Computed values

Calculations on the aqueous reaction H2O2 + Hf(OH)3(NHHf(OH)3) → Hf(OH)3(OOH) + Hf(OH)3(NH2) (undissociated molecules at 1 mol/L in pure water, no explicit solvent) with ωB97M-V/C-PCM//B3LYP-D4 (remark: checked against only a few measurements) yield a Gibbs energy of reaction at 25 °C of -43.7 kJ/mol. Calculations on the aqueous reaction CH3C(O)OOH + H13FSi9 (SMILES F[Si]12[SiH2][SiH]3[SiH2][SiH]([SiH2][SiH]1[SiH2]3)[SiH2]2) → CH3COOH + H13FOSi9 (SMILES F[Si]12O[SiH]3[SiH2][SiH]([SiH2][SiH]([SiH2]3)[SiH2]1)[SiH2]2) (non-ionized species at 1 mol·L⁻¹ in pure water, solvent not modeled explicitly) with DLPNO-CCSD(T)/CBS//B3LYP-D4 plus ωB97M-V/SMD solvation (remark: checked against only a few measurements) yield a Gibbs energy of reaction at 25 °C of -513.3 kJ/mol.